{"compound": "double perovskite Ba2CaIrO6", "method": "r2SCAN", "formation energy [eV/atom]": -2.40}
{"compound": "O3 Sr1 Zr1(10-14)", "space_group": "R-3", "method": "r2SCAN", "surface energy [J/m2]": 0.97}